DFT results

dolomite (MgCaC₂O₆), pressure: 4 GPa; DFT-PBEsol; relative change in volume ΔV/V0 -3.903 %
B2 MgLu (space group Pm3̄m); PET-OMAD-S (machine-learned potential); Hill shear modulus 23.55 GPa; Hill-averaged Young's modulus 60.58 GPa; elastic tensor component C11 57.97 GPa; elastic tensor component C12 41.87 GPa; elastic tensor component C44 46.49 GPa; Poisson's ratio νH in the Hill approximation 0.286